First-principles data

Q: What does r²SCAN give for the (010) surface of orthorhombic BaMg2UN4 in Fmm2?
A: The surface energy is 0.7 J/m².

Task: estimate the r²SCAN result for the (0001) surface of rhombohedral Ca3(BO3)2 in R-3c.
Answer: surface energy 0.7 J/m²

Task: estimate the r²SCAN result for the (111) surface of tetragonal Hf2TaGe2 in P4/mbm.
Answer: surface energy 2.1 J/m²

Task: estimate the r²SCAN result for the (210) surface of orthorhombic Hf2TiO6 in Pbcn.
Answer: surface energy 1.4 J/m²